Computed values

With RPBE//rev-vdW-DF2, we obtain for the reaction CuCl* + H* → Cu* + HCl* on Al/Cu-terminated η2-CuAl(001) (axes b < c < a) (remark: this method puts whole depositions too far uphill) a reaction energy (each species adsorbed separately) of 1.82 eV. With RPBE//rev-vdW-DF2, we obtain for the reaction Mo(PhEt)2* → Mo(PhEt)* + PhEt* on Mo(111) (PhEt: ethylbenzene) (remark: this method puts whole depositions too far uphill; an adsorbate's ring lies on the surface, and has nearly left its metal) a reaction energy (each species adsorbed separately) of -3.24 eV. Calculations on the reaction SiH2I2* → SiH2I* + I* on Si-terminated PtSi(011) (axes b < a < c) precovered with 5.1 F per nm² (1.58 nm² cell) with r2SCAN+rVV10//rev-vdW-DF2 (remark: not checked against measurements; it may split as it lands) yield a reaction energy (each species adsorbed separately) of -0.02 eV. With r2SCAN+rVV10//rev-vdW-DF2, we obtain for the decomposition of chemisorbed or physisorbed CH3NCH2 to surface-bound CH3NCH and H on Al/Ru-terminated RuAl(110) (remark: not checked against measurements; the slab's lower magnetic state isn't used) a reaction energy (each species adsorbed separately) of -0.67 eV. With rev-vdW-DF2, we obtain for the elementary step Si3H8(ads) → SiH3SiH2SiH2(ads) + H(ads) on CsCl-structured RuSi(110) terminated by both Ru and Si, at a trimethylenemethane precoverage of 2.1 nm⁻² (0.97 nm² cell, tmm: trimethylenemethane) (remark: not checked against measurements; an adsorbate has partly split; it may split as it lands; the surface itself rearranges) a reaction energy (each species adsorbed separately) of -0.20 eV. Calculations on SiH4* dissociation to SiH3* + H* on F/Ru(0001) with 11.8 F atoms/nm² (slab cell with a surface area of 1.02 nm²) with optB88-vdW//rev-vdW-DF2 (remark: not checked against measurements; an adsorbed state may be short-lived) yield a reaction energy (each species adsorbed separately) of 0.02 eV. With HSE06-D3(BJ)//r2SCAN+rVV10, we obtain for the reaction Cl* + H* → HCl(g) (recombinative desorption) at two neighbouring rebonded atoms at a step's foot (Si-Cl and Si-H) on otherwise H-passivated Si(001)-2×1 surface with rebonded SB steps (in-plane supercell area 4.73 nm²) (remark: not checked against measurements) a reaction energy (to the separated products) of 3.17 eV. Calculations on C–N bond scission in CN* to give C* + N* on Ir(111) at a precoverage of 5.8 N nm⁻² (slab cell with a surface area of 1.03 nm²) with rev-vdW-DF2 (remark: not checked against measurements) yield a reaction energy (each species adsorbed separately) of 1.16 eV. Calculations on the reaction SiHCl3* → SiHCl2* + Cl* on Si-terminated tetragonal MoSi2(112) precovered with 2.4 (CH3)3CN per nm² (1.65 nm² cell) with optB88-vdW//rev-vdW-DF2 (remark: not checked against measurements; the layer rearranges into a higher form than its reference, and a lower one may exist) yield a reaction energy (each species adsorbed separately) of -0.83 eV. Calculations on the reaction SiHCl3* → SiHCl2* + Cl* on Si-terminated CoSi2(111) precovered with 1.3 iPr-amd per nm² (1.49 nm² cell, iPr-amd: N,N'-diisopropylacetamidinate) with rev-vdW-DF2 (remark: not checked against measurements) yield a reaction energy (each species adsorbed separately) of -1.01 eV. Calculations on the reaction CH2CO* → CH2* + CO* on Rh(100) with optB88-vdW//rev-vdW-DF2 (remark: not checked against measurements) yield a reaction energy (each species adsorbed separately) of -0.32 eV. With RPBE//rev-vdW-DF2, we obtain for the reaction Ni(tmeda)Cl2* + Al(CH3)3* → Ni(tmeda)Cl* + Al(CH3)3Cl* on Al-terminated Ni2Al3(10-11) (tmeda: tetramethylethylenediamine) (remark: this method puts whole depositions too far uphill) a reaction energy (each species adsorbed separately) of -0.63 eV.